DFT results

[r2SCAN on HSE06 geometries] wurtzite GaN (P63mc), Cu on Ga's site, charge +1, spin 3/2, about C3v symmetry, nucleus: N with 1 Cu at 1.96 Å and 3 Ga at 1.97 Å, 1.96 Å from the atom with the most spin: quadrupolar coupling constant C_Q for nitrogen-14 = 1.23 MHz, net spin within the atom's Voronoi cell = 0.367 electrons
[r2SCAN on HSE06 geometries] beta-Si3N4 (P63/m), complex of a germanium-on-silicon substitution and a silicon vacancy defect, charge -1, spin 1/2, about C1 symmetry, nucleus: N with 2 Si at 1.63 Å, 3.17 Å from the atom with the most spin: quadrupolar coupling constant C_Q for nitrogen-14 = 0.76 MHz, net spin within the atom's Voronoi cell = 0.049 electrons
[r2SCAN on HSE06 geometries] 2H-AlN, aluminum vacancy defect, charge 0, spin 3/2, about C3v symmetry, nucleus: N with 3 Al at 1.86 to 1.88 Å, with the most spin, mean of 3 alike: quadrupolar coupling constant C_Q for nitrogen-14 = 4.56 MHz, net spin within the atom's Voronoi cell = 0.690 electrons
[r2SCAN on HSE06 geometries] Si2N2O (Cmc21), P on Si's site, charge -2, spin 1/2, about C1 symmetry, nucleus: N with 2 Si at 1.72 Å and 1 P at 1.76 Å, 1.76 Å from the atom with the most spin (remark: this charge is never the stable one): quadrupolar coupling constant C_Q for nitrogen-14 = -2.69 MHz, net spin within the atom's Voronoi cell = 0.062 electrons